Calculated properties

NiNbGe2 (P4/nmm), spins ferromagnetic by r2SCAN meta-GGA -> electronic density of states near the Fermi level (within about 0.4 eV) 0.462 states/eV per atom, spin polarisation of the electronic states near the Fermi level -24.49 %, maximum atom-resolved spin moment 0.410 μ_B
tetragonal BaFeO2H (#123), parallel spin configuration by r2SCAN meta-GGA -> electronic density of states near the Fermi level (within about 0.4 eV) 0.340 states/eV per atom, spin polarisation of the electronic states near the Fermi level -44.62 %, maximum atom-resolved spin moment 3.578 μ_B
tetragonal ScPd4ZnGa2 (#123), P4/mmm atomic arrangement with 67% mixed pairs by GGA-PBEsol -> electronic density of states near the Fermi level (within about 0.4 eV) 0.415 states/eV per atom, energy measured from that of the P4/mmm ordering with an unlike-pair fraction of 100% 2.628 meV/atom
tetragonal NiCu4 (#84), at 8 GPa by LDA (VWN) -> electronic density of states near the Fermi level (within about 0.4 eV) 0.478 states/eV per atom